Calculated properties

Compound, Symmetry, Case, Functional, Remark, Result
regular Si-Si bond with added NH near the interface of SiO2 on Si(001), -, 0.2 Å into the amorphous SiO2 from interface 2, HSE06, one site in one model; a lower structure may be missing; not checked against measurements, "passivation ΔE referenced to molecular N₂ and H₂, midgap Fermi level of Si, negative if exothermic -1.03 eV; passivation energy E_pass (NH₃ in, H₂ out, negative = exothermic) at midgap Fermi level of Si 0.08 eV"
CH₃CH(CH₃)OH* → CH₃CH(CH₂)OH* + H* on Mo(110) already carrying 1.8 × 10¹⁴ CH₂CHCHCH₂/cm², -, 1.12 nm² cell, rev-vdW-DF2, this method missed its lab check on clean surfaces' barriers; the layer has a lower arrangement that the search missed; any barrier to entering the layer is left out, transition-state energy referenced to the vapour-phase reactant -0.20 eV
m-ZrO₂, -, "manganese-for-zirconium substitution, charge -1, spin 2, about C1 symmetry, nucleus: O with 3 Zr at 2.07 to 2.13 Å, 2.78 Å from the atom with the most spin", HSE06, -, ¹⁷O hyperfine coupling (Axx + Ayy + Azz)/3 -1.80 MHz; anisotropic part b of the ¹⁷O hyperfine interaction (A∥ = a_iso + 2b) -0.89 MHz; ¹⁷O NQCC 1.96 MHz; asymmetry parameter η 0.32; spin density integrated over the atom's Voronoi cell 0.012 electrons; integrated s spin density inside the atomic PAW sphere 0.001 electrons
the reaction Ni(tmeda)Cl2(g) + 2 [Al(CH3)2Cl]2(g) → NiAl(s) + 3 Al(CH3)Cl2(g) + tmeda(g) + 5 CH3(g), -, tmeda: tetramethylethylenediamine, optB88-vdW//rev-vdW-DF2, "this method missed its lab check, putting depositions too far uphill", "E_elec(products) − E_elec(reactants) 9.18 eV; ΔrG at 200 °C, pi = 1 bar for every gas 3.98 eV; ΔrG at 300 °C, pi = 1 bar for every gas 3.04 eV; ΔrG at 400 °C, pi = 1 bar for every gas 2.11 eV"
a-InGaZnO (In:Ga:Zn = 3:1:2), -, "O atom (bonded to 3 In and 1 Ga; 3.86 Å from the defect) at an O vacancy (charge 0; the missing O was bonded to 1 In and 2 Zn; nearest metals Zn at 1.7 Å, Zn at 1.8 Å, In at 1.8 Å, In at 3.2 Å and Ga at 3.5 Å)", r²SCAN, such values missed their lab check; a learned potential made the glass, oxygen-17 quadrupolar coupling C_Q -2.49 MHz; electric field gradient asymmetry parameter 0.77
MgO, Fm3̄m, "oxygen vacancy defect paired with a boron-for-magnesium substitution, charge +2, spin 1/2, about Cs symmetry, nucleus: O with 6 Mg at 2.08 to 2.13 Å, 3.67 Å from the atom with the most spin", HSE06, -, spin-up minus spin-down p occupation in the atom's PAW sphere 0.012 electrons
"dmbd (2,3-dimethylbutadiene) H-loss step Ru(dmbd)(CO)₃* → Ru(CH₃C(CH)C(CH₂)CH₃)(CO)₃* + H* on Ru(0001) precovered with 3.8 CO per nm²", -, "1.59 nm² cell, dmbd: 2,3-dimethylbutadiene", r2SCAN+rVV10//rev-vdW-DF2, the same calculation in rev-vdW-DF2 missed its lab check on clean surfaces' barriers; the clean surface's value is doubtful, "change in apparent activation energy relative to the clean surface, both measured from the gas phase 0.02 eV"
"hydroxylated α-cristobalite SiO₂(101) (single silanols, 4.9 OH/nm²)", -, "N atom (in C6H18N3Zr; bonded to 2 C and Zr; one of 2 alike) of the adsorbed product of the step O-Zr(NEtMe)3* + NH3 → O-Zr(NH2)(NEtMe)2* + HNEtMe (earlier: Zr(NEtMe)4 binds at O-H and loses NEtMe as HNEtMe), coverage 0.61 per nm²", HSE06 ΔSCF on r2SCAN+rVV10 geometries, not checked against measurements; the product may have lower forms, N 1s binding energy shift relative to N bonded to 2 C and Zr in gas-phase TEMAZ 0.21 eV